Computed values

Crystal, Space group, Functional, Remark, Result
FrMnGaF6, Imma, r2SCAN+U, -, formation energy per atom -3.02 eV/atom
LaPtAuAl5, Imm2, DFT-r2SCAN, -, reflectance at 450 nm 61 %; reflectance at 550 nm 59 %; reflectance at 633 nm 57 %; reflectance at 650 nm 56 %
Lu3NiRh2, P4/mmm, DFT-r2SCAN, -, zz component of the Ni electric-field-gradient tensor in its principal axis system 0.22 ×10²¹ V/m²; nickel electric field gradient (EFG) asymmetry parameter 0.00; magnitude of the Ni quadrupole coupling constant 0.853 MHz; maximum nickel nuclear quadrupole resonance (NQR) frequency 0.426 MHz; zz component of the Rh electric-field-gradient tensor in its principal axis system 1.13 ×10²¹ V/m²; rhodium electric field gradient (EFG) asymmetry parameter 0.00
NiAgS2, "R-3m, rhombohedral", DFT-r2SCAN, elastically unstable, density ρ 5.38 g/cm3
TiSbS2, "C2/c, monoclinic", DFT-r2SCAN, -, bare plasma frequency ωpl 4.64 eV; rms Fermi velocity ⟨v_F²⟩^(1/2) 5.79 ×10⁵ m/s; resistivity–mean free path product (ρλ) 14.6 ×10⁻¹⁶ Ω m²; minimum plasma frequency 3.80 eV; largest intraband plasma frequency 5.05 eV; product of bulk resistivity and mean free path (ρ0λ) along the optimal axis 12.7 ×10⁻¹⁶ Ω m²
Pt3NiGe2, "Ibam, orthorhombic", DFT-r2SCAN, -, reflectance at 450 nm 47 %; reflectance at 550 nm 52 %; reflectance at 633 nm 54 %; reflectance at 650 nm 55 %
MnRb3Cs3Cl8, "R-3m, rhombohedral", r2SCAN+U+rVV10, -, in-plane (ab) electron effective mass 0.52 mₑ; me* along c 0.55 mₑ
BiAgCs2Br6, "Fm-3m, cubic", r2SCAN+rVV10, -, "B/G 2.53; longitudinal sound velocity 2.92 km/s; shear sound velocity 1.49 km/s; mean sound velocity vm 1.67 km/s; Debye temperature θD 151 K; κL,min 0.30 W m-1 K-1"
Sc4TaCo5, P4/mmm, DFT-r2SCAN, -, average Bader charge of Sc 1.44 e; average Bader charge of Ta 0.95 e; average Bader charge of Co -1.34 e
Bi4Rh3Sr2, "Fmmm, orthorhombic", r2SCAN+rVV10, -, formation energy per atom -0.50 eV/atom
Ta2Zn3O8, "C2/c, monoclinic", DFT-r2SCAN, -, valence-band separation Ev1 − Ev2 0.00 eV
GaPd2Dy, "Pnma, orthorhombic", DFT-r2SCAN, -, spectral width of the hyperbolic regime 0.00 eV; average interband ε₂ between 800 and 2500 nm 32